Simulation summary

Er<sub>4</sub>Mn<sub>3</sub>Rh<sub>13</sub>B<sub>4</sub> (space group Amm2, no. 38) | r2SCAN (remark: 4f moments left out) | magnetization M: 0.0 μB per atom